Simulation summary

crystal; symmetry; system; functional; remark; result
B-Nb2O5; -; Pt atom occupying a Nb lattice site (Pt_{Nb}); hybrid DFT (HSE06); this charge state isn't settled; "nearest-neighbour Pt–O distance, charge state +3 1.82 Å; off-center displacement of Pt (charge state +3) 0.30 Å"
cubic La2O3; Ia-3; Pt on La's site, on the 24d site with 6 O neighbours at a mean 2.45 Å; DFT (r2SCAN); -; "nearest-neighbour Pt–O distance, charge state +4 1.92 Å; off-center displacement of Pt (charge state +4) 0.03 Å; nearest-neighbour Pt–O distance, charge state +3 1.91 Å; off-center displacement of Pt (charge state +3) 0.00 Å; nearest-neighbour Pt–O distance, charge state +2 2.01 Å; off-center displacement of Pt (charge state +2) 0.05 Å"
ordered Hf0.5Zr0.5O2; P21, #4; Pt atom occupying a Zr lattice site (Pt_{Zr}), alloy with an ordered atomic arrangement; DD-RSH-CAM; -; "nearest-neighbour Pt–O distance, charge state -1 2.02 Å; off-center displacement of Pt (charge state -1) 0.30 Å; nearest-neighbour Pt–O distance, charge state -2 1.97 Å; off-center displacement of Pt (charge state -2) 0.90 Å; nearest-neighbour Pt–O distance, charge state -4 2.01 Å; off-center displacement of Pt (charge state -4) 1.26 Å"